{"formula": "CdPd2PtO6", "sg": "Cmmm", "xc": "r²SCAN", "mean net atomic charge of Cd from Bader analysis [e]": 1.35, "mean net atomic charge of Pd from Bader analysis [e]": 1.46, "mean net atomic charge of Pt from Bader analysis [e]": 1.11, "mean net atomic charge of O from Bader analysis [e]": -0.90}